Ba₂NiH₅ (P4/nmm, no. 129) by r2SCAN => density 4.57 g/cm³, energy above competing phases 1 meV/atom, cohesive energy 3.08 eV/atom
Cu₂B₂Se₃S (C2, no. 5) by r2SCAN => density 5.37 g/cm³, energy above competing phases 43 meV/atom, cohesive energy 4.08 eV/atom
Ti5SnSb2 (I4/mcm) by r2SCAN => density 6.69 g/cm³, energy above competing phases 0 meV/atom, cohesive energy 4.49 eV/atom, states at Fermi level 0.88 per eV per atom
FeCrTeO6 (Cmmm) by r2SCAN => density 5.80 g/cm³, energy above competing phases 2 meV/atom, cohesive energy 4.70 eV/atom
Sc3Pd4Sn (Im-3m) by r2SCAN => density 7.94 g/cm³, energy above competing phases 98 meV/atom, cohesive energy 4.77 eV/atom, states at Fermi level 0.58 per eV per atom
YMoC₂ (Pnma, no. 62) by r2SCAN => density 6.66 g/cm³, energy above competing phases 30 meV/atom, cohesive energy 6.60 eV/atom, states at Fermi level 0.33 per eV per atom
TiRe2 (I4/mmm) by r2SCAN => density 15.63 g/cm³, energy above competing phases 14 meV/atom, cohesive energy 6.98 eV/atom, states at Fermi level 0.51 per eV per atom
Y₃IrO (Cmcm, no. 63) by r2SCAN => density 7.76 g/cm³, energy above competing phases 82 meV/atom, cohesive energy 6.15 eV/atom, states at Fermi level 0.59 per eV per atom
barium trisulfide (P-42₁m, no. 113) by r2SCAN => density 3.85 g/cm³, energy above competing phases -28 meV/atom, cohesive energy 4.01 eV/atom; vs expt.: density 3.94 g/cm³
KCrF₆ (R-3, no. 148) by r2SCAN+U => density 3.10 g/cm³, energy above competing phases -43 meV/atom
Zr₄CoN₂ (Cmcm, no. 63) by r2SCAN => density 7.14 g/cm³, energy above competing phases 0 meV/atom, cohesive energy 6.53 eV/atom, states at Fermi level 0.42 per eV per atom
dihydroxyaluminum sodium carbonate (Imma, no. 74) by r2SCAN => density 2.45 g/cm³, energy above competing phases -11 meV/atom, cohesive energy 5.09 eV/atom; vs expt.: density 2.42 g/cm³ (dawsonite)
Pt₂Se₃ (R-3m, no. 166) by optB86b-vdW => density 10.31 g/cm³, energy above competing phases 7 meV/atom, states at Fermi level 0.29 per eV per atom
Sc3Ni4Ge4 (Immm) by r2SCAN => density 6.67 g/cm³, energy above competing phases -22 meV/atom, cohesive energy 4.96 eV/atom, states at Fermi level 0.46 per eV per atom
BaAl₂Te₄ (P4/nbm, no. 125) by r2SCAN+rVV10 => density 4.75 g/cm³, energy above competing phases -70 meV/atom, cohesive energy 3.88 eV/atom
C15 CaIr₂ (Fd-3m, no. 227) by r2SCAN => density 13.21 g/cm³, energy above competing phases 21 meV/atom, cohesive energy 5.97 eV/atom, states at Fermi level 0.61 per eV per atom
Sr2MgP2 (Cmc21) by r2SCAN+rVV10 => density 3.26 g/cm³, energy above competing phases -26 meV/atom, cohesive energy 3.80 eV/atom
ZnAlPSe (R3m) by r2SCAN => density 3.91 g/cm³, energy above competing phases 9 meV/atom, cohesive energy 3.53 eV/atom
Mg₃Ni (P4₂/mnm, no. 136) by r2SCAN => density 2.79 g/cm³, energy above competing phases 36 meV/atom, cohesive energy 2.50 eV/atom, states at Fermi level 0.56 per eV per atom
CsTb2CuSe4 (Cmcm) by r2SCAN => density 6.27 g/cm³, energy above competing phases -2 meV/atom
B33 HfNi (Cmcm, no. 63), nonmagnetic calculation by r2SCAN => density 12.32 g/cm³, cohesive energy 6.01 eV/atom, states at Fermi level 0.561 per eV per atom
Ba₂CoO₄ (P2₁/c, no. 14) by r2SCAN+U => density 5.56 g/cm³, energy above competing phases -19 meV/atom
InAsO₃ (R3m, no. 160) by r2SCAN => density 5.07 g/cm³, energy above competing phases 39 meV/atom, cohesive energy 4.28 eV/atom
Ti₄SiC₂ (P6₃/mmc, no. 194) by r2SCAN => density 4.44 g/cm³, energy above competing phases 130 meV/atom, cohesive energy 6.31 eV/atom, states at Fermi level 0.48 per eV per atom
Cd₅TeSe₄ (P3m1, no. 156) by r2SCAN+rVV10 => density 5.64 g/cm³, energy above competing phases 12 meV/atom, cohesive energy 2.67 eV/atom
BaGdCuO₂(BO₃) (P4bm, no. 100) by r2SCAN => density 6.70 g/cm³, energy above competing phases -3 meV/atom, cohesive energy 6.09 eV/atom
barium zirconium borate (R-3, no. 148) by r2SCAN+rVV10 => density 4.44 g/cm³, energy above competing phases -9 meV/atom, cohesive energy 7.01 eV/atom
Sc₄Mn₄Si₇ (I4/mmm, no. 139), nonmagnetic calculation by r2SCAN => density 4.63 g/cm³, cohesive energy 4.65 eV/atom, states at Fermi level 0.597 per eV per atom; vs expt.: Sc4Mn4Si7 (Zr4Co4Ge7 type, I4/mmm): density 4.44 g/cm³ (X-ray density, X-ray diffraction)
La2PbTe (R-3m) by r2SCAN+rVV10 => density 7.20 g/cm³, energy above competing phases 13 meV/atom, cohesive energy 4.88 eV/atom, states at Fermi level 0.17 per eV per atom
Pb₂HfTiO₆ (R3m, no. 160), nonmagnetic calculation by r2SCAN => density 9.16 g/cm³, cohesive energy 6.01 eV/atom
Y2SbO2 (I4/mmm) by r2SCAN => density 5.61 g/cm³, energy above competing phases -20 meV/atom, cohesive energy 6.27 eV/atom, states at Fermi level 0.13 per eV per atom
Nd3Bi7 (Immm) by r2SCAN+rVV10 => density 9.87 g/cm³, energy above competing phases 21 meV/atom, states at Fermi level 0.52 per eV per atom